DFT results

Crystal, System, Method, Remark, "Reaction energy E_rxn, non-interacting separate adsorbates [eV]"
SiH2N(CH3)2* → N(CH3)2* + SiH2* on Mo(110), -, RPBE//rev-vdW-DF2, not checked against measurements, -0.27
reaction HCOOH* → HCO* + OH* on Ru(10-15) precovered with 0.6 cymene per nm², "1.69 nm² cell, cymene: p-cymene", optB88-vdW//rev-vdW-DF2, not checked against measurements; an adsorbed state may be short-lived; the search may have missed a lower arrangement of the layer, -0.89